DFT results

Formula & Case & Method & Remark & Activation energy from the adsorbed reactant [eV] \\
\hline
dissociation of SiH$_{2}$OC(CF$_{3}$)(CHC(CF$_{3}$)(O))* into hfac* and SiH$_{2}$* on the Ru(0001) surface & hfac: hexafluoroacetylacetonate & RPBE//rev-vdW-DF2 & - & 0.43 \\
the reaction SiHF* → SiH* + F* on Rh(111) & - & optB88-vdW//rev-vdW-DF2 & the same calculation in rev-vdW-DF2 missed its lab check & 1.15 \\
the reaction CHCHCHCHCHCH* → CHCHCHCH* + C2H2* on Mo(110) & - & RPBE//rev-vdW-DF2 & - & 0.50 \\
reaction Ti(N(CH3)2)2Cl* → Ti(N(CH3)2)Cl* + N(CH3)2* on Si-terminated C54-TiSi2(111) & - & RPBE//rev-vdW-DF2 & the top lies below the separated reactants or products & -0.03 \\
formation of Al(N(CH$_{3}$)$_{3}$)* and H* from AlH(N(CH$_{3}$)$_{3}$)* on the (111) face of iridium & - & r²SCAN+rVV10//rev-vdW-DF2 & the same calculation in rev-vdW-DF2 missed its lab check; a bond is so stretched that an adsorbate may be little more than its pieces & 0.17 \\